Simulation summary

At the r2SCAN level, PtCu2Au8 (space group C2/m) shows a calculated band gap with SOC of 0.00 eV.